Simulation summary

Compound & Space group & System & Method & Remark & Result \\
\hline
ScVO4 & C2/c, no. 15 & Ge_V, substitution level 1/4 & vdW-DF & doubtful: it includes the strain energy of another functional's geometry & substitutional energy 5.37 eV \\
Sr2BiF2 & I4/mmm & (101) surface, 7.8 Å film & SOGGA & doubtful: it includes the strain energy of another functional's geometry & surface formation energy 0.63 J/m² \\
ZrCo2P2 & I4/mmm, no. 139 & (100) facet, 7.3-Å-thick slab & DFT-PBEsol & - & average distance from each atom to its closest neighbor 2.239 Å; slab thickness between the outermost nuclei 5.828 Å; shortest interatomic distance 2.112 Å \\
Nb4AlSiC2 & P-6m2 & As substituting for Si, 1 in 4 & DFT-HSE06 & - & substitutional energy -0.33 eV \\